DFT results

SrH4O3 [Pmc21] by optB88-vdW (remark: doubtful) -> hole eff. mass (directional harmonic avg.) 2.916 m₀
In3B4N7 [Cm], at 2 GPa by vdW-DF-C09 -> hole eff. mass (directional harmonic avg.) 1.437 m₀
hafnium silicate [Cmmm, orthorhombic], +3% shear deformation between [010] and [100] by SCAN -> hole eff. mass (directional harmonic avg.) 1.711 m₀, strain energy 2.192 meV atom⁻¹, shear stress 2.338 GPa
α-gallium oxide [R-3c, rhombohedral] by r2SCAN -> hole eff. mass (directional harmonic avg.) 1.368 m₀
Rb2PtC2 [P-3m1], on the lattice of K2PtC2 by PW91 (remark: doubtful) -> hole eff. mass (directional harmonic avg.) 0.359 m₀
BaSr2Hf3O9 [P-3m1, trigonal] by AM05 -> hole eff. mass (directional harmonic avg.) 1.217 m₀
rock-salt RbF [Fm-3m] by RPBE+D3 (remark: doubtful) -> hole eff. mass (directional harmonic avg.) 4.041 m₀
LaLuY2O6 [Pm] by LAK -> hole eff. mass (directional harmonic avg.) 1.224 m₀
Tl2Ag2SnS4 [Ibam] by PBE -> hole eff. mass (directional harmonic avg.) 1.208 m₀
Zn3SeTe2 [I-4m2], -1.2% uniaxial strain along [001] by LDA -> hole eff. mass (directional harmonic avg.) 0.172 m₀
alpha-silicon nitride [P31c, trigonal], under uniaxial strain of +0.5% in the [1-100] direction by GFN1-xTB (tight binding) (remark: doubtful) -> hole eff. mass (directional harmonic avg.) 2.382 m₀
SnSiO4 [P2, monoclinic] by PBEsol (remark: doubtful) -> hole eff. mass (directional harmonic avg.) 3.200 m₀
YScAlN3 [Amm2, orthorhombic] by r2SCAN (remark: doubtful) -> hole eff. mass (directional harmonic avg.) 0.444 m₀
cubic BaSnO3 [Pm-3m], -1.5% uniaxial strain along [001] by PBE (remark: doubtful) -> hole eff. mass (directional harmonic avg.) 1.011 m₀
LuAl3O6 [R3, rhombohedral], using the GaAl3O6 cell parameters by PBEsol (remark: doubtful) -> hole eff. mass (directional harmonic avg.) 1.868 m₀
Pb4SSe2Te [Cm, monoclinic], +1.5% biaxial (100) strain at constant perpendicular cell length by PBEsol (remark: doubtful) -> hole eff. mass (directional harmonic avg.) 0.122 m₀
RbYS2 [R-3m, rhombohedral] by PBE -> hole eff. mass (directional harmonic avg.) 0.583 m₀
BaCa2Ti3O9 [Cmmm, orthorhombic], using the BaSr2Ti3O9 cell parameters by PBE (remark: doubtful) -> hole eff. mass (directional harmonic avg.) 1.178 m₀
SnGe4STe4 [R3m] by rev-vdW-DF2 (remark: doubtful) -> hole eff. mass (directional harmonic avg.) 0.191 m₀
lutetium tantalate [P2_1, monoclinic] by WC (remark: doubtful) -> hole eff. mass (directional harmonic avg.) 2.175 m₀
germanium disulfide [P6_222, hexagonal] by PBEsol -> hole eff. mass (directional harmonic avg.) 1.254 m₀
β-zirconium nitride iodide, -1.5% biaxial (0001) strain at constant perpendicular cell length by r2SCAN+rVV10 -> hole eff. mass (directional harmonic avg.) 0.571 m₀, strain energy 7.278 meV atom⁻¹, average in-plane normal stress (+ tensile, − compressive) -3.706 GPa
silica [I-4m2, tetragonal], +1.5% biaxial (100) strain at constant perpendicular cell length by PBEsol (remark: doubtful) -> hole eff. mass (directional harmonic avg.) 2.721 m₀, strain energy 4.137 meV atom⁻¹
InGaAl2N4 [P-42m, tetragonal], +4.5% shear deformation between [110] and [001] by r2SCAN+D3(BJ) -> hole eff. mass (directional harmonic avg.) 0.543 m₀, strain energy 10.55 meV atom⁻¹, shear stress 6.410 GPa